When Ca incorporated on the Y sublattice in monoclinic YNbO4 [P2/c] (1 in every 4 substituted) is calculated with GGA-PBEsol, the a-axis lattice constant is 5.087 Å, the b lattice parameter is 5.417 Å, the c is 5.303 Å, the average distance from the dopant site to its 8 nearest neighbors is 2.410 Å and the ΔV_atom/V_atom is 0.905 %.
We ran r2SCAN meta-GGA on tetragonal ScInN2 [P4/mmm] and found that its maximum phonon frequency at Γ (simulation cell) is 526.4 1/cm and its energy relative to the composition-weighted average of ScN and InN in their Fm-3m forms is 60.77 meV atom⁻¹.